Computed values

r2SCAN+rVV10 predicts that a neutral Pb atom on Si's site in Si(110)-H surface (A = 1.25 nm² per surface cell) has an average distance from the lead atom in the uppermost atomic layer to the host atoms bonded to it of 2.61 Å, a mean Pb–host bond length d_avg at a site in the second atomic layer of 2.60 Å, a bond length averaged over all bonds from a third-atomic-layer Pb atom to the host lattice of 2.58 Å, a mean length of the Pb atom's bonds to the host (in the fourth atomic layer) of 2.58 Å and a mean Pb-host bond distance (Pb in the 6th atomic layer) of 2.57 Å.